* GeTe3Y (No. 162): rVV10 volume 34.3 Å³/atom
* Ti2WB6 (R-3m): HSE calculated band gap 0.00 eV
* Cl3P (No. 173): HLE17 (remark: doubtful) electron effective mass 3.30 m_e
* AlLa2LuO6 (No. 148): PET-OMat-S (machine-learned potential) (remark: without LO-TO splitting) highest zone-center phonon 679 cm-1
* GeRb2Se4Zn (No. 121), biaxial ε_∥ = -2%, (100) plane: r²SCAN lowest optical phonon at the zone centre (negative if imaginary) 49.77 cm⁻¹, mean electronic relative permittivity 4.978, long-wavelength refractive index (mean over directions) 2.231
* AlHRbSb (No. 156): LDA volume 24.8 Å³/atom
* Ba2NbO6Ti (No. 225), external pressure of 4 GPa: r²SCAN density of states within about 0.2 eV of the Fermi level 0.214 states/eV per atom
* MoP2 (Cmc21), +2.25% shear strain between [001] and [010]: GGA-PBEsol (remark: doubtful) electron-phonon coupling constant λ 0.181, electrons' mean free path at 300 K 16.30 nm